Calculated properties

1. [Au(C6H4N3)(H2O)] dissolved in water, linear, singlet, ligand bound by 1 ring N; ligand, in any protonation state: benzotriazole: B3LYP-D4/C-PCM with no outer waters bond length from Au to the ligand's ring N 1.996 Å, bond length from Au to water 2.094 Å